First-principles data

Crystal, Space group, System, Theory, Remark, Result
CuCoSi4, "R-3m, rhombohedral", "(11-20) surface plane, 3.8 Å film", PBEsol, -, density of states within about 0.2 eV of the Fermi level 0.384 states/eV per atom
L12-ordered CuAu3, -, "(111) surface plane, 6.9 Å film", PBE+D3, "doubtful: the k-mesh, or the interpolation on it, may be too coarse", density of states within about 0.2 eV of the Fermi level 0.435 states/eV per atom
ω-Zr, -, -, r2SCAN, -, density of states within about 0.2 eV of the Fermi level 0.872 states/eV per atom; mean Fermi velocity 3.461 10⁵ m/s
NiPdGeSi, "Pmn2_1, orthorhombic", "(100) surface plane, 6.8 Å film", PBE, -, density of states within about 0.2 eV of the Fermi level 0.383 states/eV per atom
MoC, "P6_3/mmc, hexagonal", "(10-10) surface plane, 5.0 Å film", PBEsol, -, density of states within about 0.2 eV of the Fermi level 0.777 states/eV per atom
CrCoCu, Imm2, "(010) surface, 8.7 Å film", PBE, doubtful, density of states within about 0.2 eV of the Fermi level 1.466 states/eV per atom
Cu3Si, "I4/mmm, tetragonal", "(100) surface plane, 7.2 Å film", PBEsol, -, density of states within about 0.2 eV of the Fermi level 0.260 states/eV per atom
beta-FeB, -, "(001) surface plane, 6.0 Å film", PBE, -, density of states within about 0.2 eV of the Fermi level 0.630 states/eV per atom; spin polarisation near the Fermi level -37.83 %; largest spin moment on one atom 2.080 μB
NiRuGe2, "P2_1, monoclinic", "(001) surface plane, 4.7 Å film", PBE, doubtful, density of states within about 0.2 eV of the Fermi level 0.456 states/eV per atom
MnP-type PtSi, -, -, LDA, -, density of states within about 0.2 eV of the Fermi level 0.226 states/eV per atom
ZnCdNF, "P3m1, trigonal", -, PBE, -, density of states within about 0.2 eV of the Fermi level 0.198 states/eV per atom; mean Fermi velocity 2.859 10⁵ m/s
SnCuAu2, "P4mm, tetragonal", "(110) surface plane, 5.0 Å film", r2SCAN, -, density of states within about 0.2 eV of the Fermi level 0.478 states/eV per atom
NiCoSi4, "P4/mmm, tetragonal", -, PBE, -, density of states within about 0.2 eV of the Fermi level 0.198 states/eV per atom
Ir, -, "(111) surface slab, about 11 Å thick, with Rh for the outermost Ir", PBEsol, -, density of states within about 0.2 eV of the Fermi level 1.328 states/eV per atom
NbTaAsP, "Imm2, orthorhombic", "(010) surface plane, 6.8 Å film", PBEsol, -, density of states within about 0.2 eV of the Fermi level 0.659 states/eV per atom
W3NbS4Se4, "R3m, rhombohedral", "2D sheet, 1 layer", LDA, -, density of states within about 0.2 eV of the Fermi level 0.412 states/eV per atom
WMo4C5, Amm2, -, PBEsol, -, density of states within about 0.2 eV of the Fermi level 0.204 states/eV per atom
MoTiHf2C4, "C2/m, monoclinic", -, PBE, -, density of states within about 0.2 eV of the Fermi level 0.340 states/eV per atom
CoTe2, Pa-3, "(110) surface, 6.7 Å film", LDA, -, density of states within about 0.2 eV of the Fermi level 0.896 states/eV per atom
B2 CoTi, Pm-3m, "(110) surface, 8.4 Å film", r2SCAN, doubtful, density of states within about 0.2 eV of the Fermi level 0.564 states/eV per atom; spin polarisation near the Fermi level 25.24 %; largest spin moment on one atom 1.295 μB
Au, -, "(311) surface slab, about 9 Å thick, with Pt for the outermost Au", PBEsol, -, density of states within about 0.2 eV of the Fermi level 0.572 states/eV per atom
Co2Rh, "Immm, orthorhombic", "(010) surface plane, 5.4 Å film", PBEsol, -, density of states within about 0.2 eV of the Fermi level 1.837 states/eV per atom; spin polarisation near the Fermi level -64.20 %; largest spin moment on one atom 1.930 μB
VTiSi4, "F222, orthorhombic", "(110) surface plane, 8.1 Å film", PBE, -, density of states within about 0.2 eV of the Fermi level 0.670 states/eV per atom
NiAl, R-3m, "(10-10) surface, 4.7 Å film", PBEsol, -, density of states within about 0.2 eV of the Fermi level 0.703 states/eV per atom